DFT results

BaRh2Zn (Pmmn); r2SCAN; zz component of the Zn electric-field-gradient tensor in its principal axis system 8.76 ×10²¹ V/m²; zinc electric field gradient (EFG) asymmetry parameter 0.14; absolute value of eQV_zz/h at the zinc nucleus 25.9 MHz; position of the highest-frequency peak in the zinc NQR spectrum 7.73 MHz